Simulation summary

formula  space group  system  theory  remark  result
tetragonal MgGa2SiN4  #121  substitutional C on the N site (C(N))  r2SCAN with HSE06 band edges  -  (2+/1+) CTL above the VBM 0.30 eV; (2+/1+) CTL below the CBM 3.89 eV; (1+/0) CTL above the VBM 0.42 eV; (1+/0) CTL below the CBM 3.77 eV; (0/1−) CTL above the VBM 2.06 eV; (0/1−) CTL below the CBM 2.13 eV
tetragonal Sr4Bi2O  #139  Bi vacancy (V(Bi)), under the most favorable growth conditions for the defect  r2SCAN+rVV10 with HSE06 band edges  By its imaginary polar vibration the perfect crystal would distort at 0 K, and these numbers are for the undistorted form  ΔEf(q = +2) with the Fermi energy at the VBM -0.89 eV; ΔEf(q = +1) with the Fermi energy at the VBM -0.40 eV; ΔEf(q = 0) with the Fermi energy at the VBM 1.01 eV